Within harmonic phonons in HSE06 (as a correction to r2SCAN's, with PBEsol+U's Born charges), delafossite CuFeO2 in R-3m, rhombohedral is found to have a highest HSE06 phonon frequency of 739 cm-1, a HSE06 rms displacement of O along one axis at 0 K of 0.0524 Å, an average force constant of oxygen (HSE06) of 217 N/m, a HSE06 rms displacement of O along one axis at 298 K of 0.075 Å and an O-projected mean phonon frequency ⟨ω⟩ from HSE06 of 457 cm-1.